Simulation summary

compound & space group & method & result \\
\hline
orthorhombic Pt$_{2}$ZrSc$_{3}$ & Pmc2$_{1}$ & DFT (r2SCAN) & nearest neighbours (Sc–Pt) 2.67 Å; nearest neighbours (Zr–Pt) 2.68 Å \\
Ba6RhPtAg & P-31c & DFT (r2SCAN) & nearest neighbours (Ba–Rh) 3.06 Å; nearest neighbours (Ba–Pt) 3.13 Å; nearest neighbours (Ba–Ag) 3.45 Å \\
tetragonal URb$_{2}$Te$_{4}$ & I4/mmm & r²SCAN+rVV10 & nearest neighbours (U–Te) 2.87 Å; nearest neighbours (Rb–Te) 3.63 Å \\
cubic RhNiZrMg & F$\bar{4}$3m & DFT (r2SCAN) & nearest neighbours (Mg–Rh) 2.73 Å; nearest neighbours (Zr–Ni) 2.73 Å \\
TlAg(BF4)2 & R-3 & DFT (r2SCAN) & nearest neighbours (B–F) 1.40 Å; nearest neighbours (Ag–F) 2.49 Å; nearest neighbours (Tl–F) 2.99 Å \\
monoclinic AlPt$_{4}$Si$_{3}$ & Pm & DFT (r2SCAN) & nearest neighbours (Pt–Si) 2.39 Å; nearest neighbours (Pt–Al) 2.49 Å \\
tetragonal Pd$_{4}$SrSi$_{4}$ & P4$_{2}$/nmc & DFT (r2SCAN) & nearest neighbours (Si–Si) 2.33 Å; nearest neighbours (Pd–Si) 2.46 Å; nearest neighbours (Sr–Si) 3.33 Å \\
YZn3 & Pnma & DFT (r2SCAN) & nearest neighbours (Zn–Zn) 2.54 Å; nearest neighbours (Y–Zn) 2.97 Å \\